DFT results

formula	symmetry	case	method	change in volume [%]
Cr3NbHf2N6	P3m1, no. 156	P = 7.5 GPa	GGA-PBEsol	-2.589